First-principles data

cubic SrSc$_{2}$Se$_{4}$ in Fd-3m, at the lattice parameters of SrLu$_{2}$Se$_{4}$
functional: r2SCAN meta-GGA
remark: without LO-TO splitting
maximum zone-center phonon frequency (no LO-TO splitting): 245 cm⁻¹

monoclinic InGa$_{2}$AlSb$_{2}$As$_{2}$ in Cm, uniaxially strained by -3% along [001], zero transverse strain
functional: r2SCAN meta-GGA
remark: without LO-TO splitting
maximum zone-center phonon frequency (no LO-TO splitting): 356 cm⁻¹

orthorhombic WMoRu$_{5}$Rh in Amm2
functional: SevenNet-0 (machine-learned potential)
remark: without LO-TO splitting
maximum zone-center phonon frequency (no LO-TO splitting): 213 cm⁻¹

cubic Laves phase NbCr$_{2}$
functional: PET-OMat-S (machine-learned potential)
remark: without LO-TO splitting
maximum zone-center phonon frequency (no LO-TO splitting): 391 cm⁻¹

Hf4Nb4MgIn in Cmmm
functional: r2SCAN meta-GGA
remark: without LO-TO splitting
maximum zone-center phonon frequency (no LO-TO splitting): 257 cm⁻¹

tetragonal Ir$_{5}$Ni in P4/mmm, (110) in-plane biaxial strain of +2%
functional: SevenNet-0 (machine-learned potential)
remark: without LO-TO splitting
maximum zone-center phonon frequency (no LO-TO splitting): 160 cm⁻¹

tetragonal Ba$_{2}$RuRhSi$_{2}$ in P-4m2
functional: HSE06 hybrid DFT
remark: doubtful: it relaxed to a cell whose proportions differ from the given one's by over 8%; without LO-TO splitting
maximum zone-center phonon frequency (no LO-TO splitting): 379 cm⁻¹

orthorhombic Ba$_{2}$Sb$_{2}$O$_{7}$ in Imma
functional: r2SCAN meta-GGA
remark: without LO-TO splitting
maximum zone-center phonon frequency (no LO-TO splitting): 735 cm⁻¹